Computed values

r2SCAN on r2SCAN+rVV10 geometries predicts that a surface O atom (bonded to 2 H and In; donating 2 H bonds to O; 0.9 Å above the adsorbate-free surface's top heavy atom) beside reacted HCOOH (split into CHO2 (on In) and H (on O)) on surface-hydroxylated bixbyite-structured In2O3(111) bearing 3.4 bridge-bonded OH per nm² (coverage 0.56 per nm²) (remark: other products may be lower) has an O Bader charge (ground state) of -1.32 e and a q_Bader(O) with the core hole (hole charge included) of -1.04 e.
PW6B95-D3(BJ)//ωB97X-D3(BJ) predicts that the protonolysis channel of the gas-phase RhF6 + (CH3)3CNH2 reaction leading to Rh((CH3)3CNH)F5 + HF (remark: the same calculation in ωB97M-V missed its lab check on transition metals' reaction enthalpies; a species has a lower, rearranged form; a species is a high-lying quartet, not what would really form) has an enthalpy change of the reaction at 298 K of -215.7 kJ mol⁻¹.
r2SCAN + T-matrix and Boltzmann transport gives As replacing O (As_{O}) in monoclinic HfO2 (space group #14) (threefold O site, charge +1, As relaxed off the site, like an interstitial beside a vacancy, no free-carrier scattering, 1e20 defects/cm³, axes a < b < c) (remark: this method missed its lab check on dopants that give free carriers; the defect's scattering is probably a little low; the host's anharmonic force constants fit less well than usual) a κL along a at room temperature of 9.55 W m-1 K-1, a phonon thermal conductivity in the b direction at room temperature of 10.1 W m-1 K-1 and a lattice thermal conductivity κL along c* at room temperature of 8.29 W m-1 K-1.
DFT-r2SCAN predicts that a N-vacancy complex (N_{Ge}–V_{Ge}) in Ge (at the measured lattice, charge -1) (remark: such values missed their lab check; the ground state's spin is unsure; one k-point can split like atoms by about 0.3 eV) has an initial-state Ge 2p BE shift vs. the perfect crystal (avg. of 3 atoms, 2.6 Å from defect center) of 0.30 eV, an initial-state Ge 2p core-level shift ΔEB with respect to the perfect crystal for the atom at 2.9 Å from the defect centre of -0.85 eV, an initial-state Ge 2p BE shift vs. the perfect crystal (avg. of 2 atoms, 3.0 Å from defect center) of 0.03 eV, an initial-state Ge 2p BE shift vs. the perfect crystal (avg. of 2 atoms, 3.9 Å from defect center) of -0.09 eV, a mean Ge 2p BE shift vs. defect-free bulk in the initial-state approximation (2 atoms 4.0 Å from the defect centre, lower-valued of 2 groups at this distance) of -0.09 eV and a germanium 2p initial-state chemical shift in binding energy, referenced to the perfect lattice and averaged over the 2 atoms in the higher-valued of 2 distinct sets lying 4.0 Å from the centre of the defect of 0.00 eV.